DFT results

- isolated neutral Al–Hf diatomic system, lowest electronic state found, head-on collision, by centre-of-mass energy: scalar-relativistic ωB97M-V (remark: not checked against measurements) r<sub>min</sub> at 300 eV 0.775 Å, r<sub>min</sub> at 1000 eV 0.548 Å, r<sub>min</sub> at 3000 eV 0.3796 Å
- isolated neutral Al–Ag diatomic system, lowest electronic state found, head-on collision, by centre-of-mass energy: scalar-relativistic r²SCAN (remark: not checked against measurements) r<sub>min</sub> at 1 eV 1.804 Å, r<sub>min</sub> at 3 eV 1.693 Å, r<sub>min</sub> at 10 eV 1.491 Å, r<sub>min</sub> at 30 eV 1.258 Å, r<sub>min</sub> at 100 eV 1.002 Å, r<sub>min</sub> at 300 eV 0.764 Å
- isolated neutral Tc–Ta diatomic system, lowest electronic state found, head-on collision, by centre-of-mass energy: scalar-relativistic LDA (remark: not checked against measurements; lacks spin-orbit coupling, which matters here) r<sub>min</sub> at 1 eV 1.554 Å, r<sub>min</sub> at 3 eV 1.527 Å, r<sub>min</sub> at 10 eV 1.453 Å, r<sub>min</sub> at 30 eV 1.327 Å, r<sub>min</sub> at 100 eV 1.132 Å
- an isolated pair of neutral Ba and Hf atoms, lowest electronic state found, head-on collision, by centre-of-mass energy: scalar-relativistic LDA (remark: not checked against measurements; lacks spin-orbit coupling, which matters here) r<sub>min</sub> at 1 eV 2.137 Å, r<sub>min</sub> at 3 eV 2.021 Å, r<sub>min</sub> at 10 eV 1.810 Å, r<sub>min</sub> at 30 eV 1.558 Å, r<sub>min</sub> at 100 eV 1.264 Å, r<sub>min</sub> at 300 eV 1.001 Å